Computed values

(11-20) Au3Zn surface (P-6m2, no. 187), 5.8 Å slab; DFT (LDA) (remark: doubtful: it includes the strain energy of another functional's geometry); surface energy: 1.74 J/m2
MgScNiCu (F-43m, no. 216); r2SCAN+rVV10; volume: 15.2 Å³/atom
(010) Hf4Zr2CN5 surface (C2/m, no. 12), 14.5 Å slab; SOGGA; work function: 3.08 eV
In3GaAs3Sb (Pmm2), neutral As-on-Sb antisite, 32-atom cell; BLYP; calculated gap between filled and empty levels: 0.000 eV